First-principles data

Task: estimate the rev-vdW-DF2 result for CH2COH_ads on iridium (111).
Answer: net adsorbate charge (Bader partitioning of the electron density) 0.02 e, ΔΦ_ads at an area of 1.03 nm² per adsorbate -0.55 eV and largest harmonic frequency of the adsorbed species 3477 cm⁻¹